DFT results

TaFe4Zn (F-43m, No. 216) | LDA | electronic density of states near the Fermi level (within about 0.4 eV) 0.855 states/eV per atom | spin polarisation near the Fermi level -7.41 % | largest local spin magnetic moment μ_spin 1.600 μ_B
Y6Si2AsTe3 (P-1, No. 2) | HSE06 | electronic density of states near the Fermi level (within about 0.4 eV) 0.193 states/eV per atom
Y3Zn2Ga (P-3m1), neutral Ga vacancy, 36-atom cell | BEEF-vdW | electronic density of states near the Fermi level (within about 0.4 eV) 0.852 states/eV per atom
rock-salt ScN (Fm-3m) | PBEsol | electronic density of states near the Fermi level (within about 0.4 eV) 0.043 states/eV per atom
PtAu2Zn (P4/mmm, No. 123) | PBEsol | electronic density of states near the Fermi level (within about 0.4 eV) 0.189 states/eV per atom
Zr3Ni4Ge2Si2 (Immm, No. 71) | GAM | electronic density of states near the Fermi level (within about 0.4 eV) 0.445 states/eV per atom
CaIrNi (C2/m, No. 12), neutral Ir-on-Ni antisite (IrNi), 36-atom cell | r2SCAN | electronic density of states near the Fermi level (within about 0.4 eV) 0.668 states/eV per atom
RhPt2Cu5 (I4/mmm, No. 139) | r2SCAN | electronic density of states near the Fermi level (within about 0.4 eV) 0.805 states/eV per atom
ScRu2P2 (I4/mmm, No. 139) | OFR2 | electronic density of states near the Fermi level (within about 0.4 eV) 0.383 states/eV per atom
MnB2 (P6/mmm, No. 191), Si dopant on a Mn site (SiMn), 1 in 8 | optPBE-vdW (remark: not the ground state) | electronic density of states near the Fermi level (within about 0.4 eV) 0.433 states/eV per atom | spin polarisation near the Fermi level -5.45 % | net μ_spin per cell 12.25 μ_B | largest local spin magnetic moment μ_spin 2.094 μ_B
SrCu3 (C2/m, No. 12), La dopant on a Sr site (LaSr) (20-fold site), 1 in 9 | HSE06 | electronic density of states near the Fermi level (within about 0.4 eV) 0.374 states/eV per atom
Ba2Pt5Si (I4mm, No. 107), Sn dopant on a Si site (SnSi), 1 in 4 | r2SCAN | electronic density of states near the Fermi level (within about 0.4 eV) 0.344 states/eV per atom
K3Ag2F7 (Ccce) | r2SCAN | electronic density of states near the Fermi level (within about 0.4 eV) 0.256 states/eV per atom
ScHf2Co4Si4 (C2/m), Zr substituting for Hf, 1 in 6 | PBEsol | electronic density of states near the Fermi level (within about 0.4 eV) 0.641 states/eV per atom
2H-NbS2 (P6_3/mmc, No. 194) | r2SCAN+D3(BJ) | electronic density of states near the Fermi level (within about 0.4 eV) 0.687 states/eV per atom
Ni (Fm-3m), Cr substituting for Ni, 1 in 27 | optB88-vdW | electronic density of states near the Fermi level (within about 0.4 eV) 1.591 states/eV per atom | spin polarisation near the Fermi level -39.52 % | largest local spin magnetic moment μ_spin 1.219 μ_B
WP2 (C2/m, No. 12), vanadium dopant on a W site, 16.7% V | rMS-RPBEl | electronic density of states near the Fermi level (within about 0.4 eV) 0.353 states/eV per atom
Mo2V2S7Se (P1, No. 1), Ta dopant on a Mo site (Ta_Mo) (next to 5 S and 1 Se), 1 in 4 | r2SCAN | electronic density of states near the Fermi level (within about 0.4 eV) 0.392 states/eV per atom | spin polarisation near the Fermi level -23.43 % | net μ_spin per cell 3.578 μ_B | largest local spin magnetic moment μ_spin 0.923 μ_B
CrIrCo2 (Cmcm, No. 63), Cu dopant on a Co site (CuCo), 1 in 16 | r2SCAN (remark: doubtful) | electronic density of states near the Fermi level (within about 0.4 eV) 0.722 states/eV per atom | spin polarisation near the Fermi level -56.74 % | net μ_spin per cell 5.682 μ_B | largest local spin magnetic moment μ_spin 2.878 μ_B
BaMgAuZn (R3m, No. 160) | PBEsol | electronic density of states near the Fermi level (within about 0.4 eV) 0.580 states/eV per atom
Hf2TaSe3Te3 (P3m1, No. 156), neutral native Te interstitial (Te_i), 36-atom cell | r2SCAN+D3(BJ) (remark: doubtful: a reported test of magnetic order or of stability may not show what is said of it) | electronic density of states near the Fermi level (within about 0.4 eV) 0.274 states/eV per atom
CoNi4Si10 (C2/m, No. 12), neutral Co-on-Si antisite (CoSi) (site 3 of 5), 45-atom cell | HSE06 | electronic density of states near the Fermi level (within about 0.4 eV) 0.169 states/eV per atom | spin polarisation near the Fermi level -1.36 % | net μ_spin per cell 2.136 μ_B | largest local spin magnetic moment μ_spin 1.915 μ_B
AlZrTe (P4/nmm, No. 129) | SCAN+rVV10 | electronic density of states near the Fermi level (within about 0.4 eV) 0.642 states/eV per atom
Y8Si3Te3Se (R-3m, No. 166), neutral Se-on-Si antisite (SeSi), 30-atom cell | PBEsol | electronic density of states near the Fermi level (within about 0.4 eV) 0.424 states/eV per atom
YPt3P (Pm, No. 6), neutral Pt-site vacancy (VPt) (12-fold site), 30-atom cell | HSE06 | electronic density of states near the Fermi level (within about 0.4 eV) 0.409 states/eV per atom
MgAu5Al (P4/mmm, No. 123), neutral Mg-site vacancy (VMg), 28-atom cell | HSE06 | electronic density of states near the Fermi level (within about 0.4 eV) 0.275 states/eV per atom
Ti2NbSn (P4/mmm, No. 123), neutral Ti-on-Sn antisite (TiSn), 32-atom cell | PBEsol | electronic density of states near the Fermi level (within about 0.4 eV) 0.982 states/eV per atom
MgSc2InN (P4/mmm, No. 123), neutral Sc-on-Mg antisite (ScMg), 30-atom cell | LDA | electronic density of states near the Fermi level (within about 0.4 eV) 0.292 states/eV per atom
Sc3IrGa5 (P31m) | HSE06 | electronic density of states near the Fermi level (within about 0.4 eV) 0.259 states/eV per atom
Cs3PtO4 (I4/mmm), N substituting for O, 1 in 16 | LDA | electronic density of states near the Fermi level (within about 0.4 eV) 0.883 states/eV per atom
FeNbF6 (Fm-3m, No. 225), neutral Fe-on-Nb antisite (FeNb), 32-atom cell | LDA | electronic density of states near the Fermi level (within about 0.4 eV) 0.570 states/eV per atom | spin polarisation near the Fermi level -87.91 % | net μ_spin per cell 19 μ_B | largest local spin magnetic moment μ_spin 3.873 μ_B
Ba2YMoO6 (Fm-3m), W substituting for Mo, 1 in 4 | vdW-DF2 | electronic density of states near the Fermi level (within about 0.4 eV) 0.388 states/eV per atom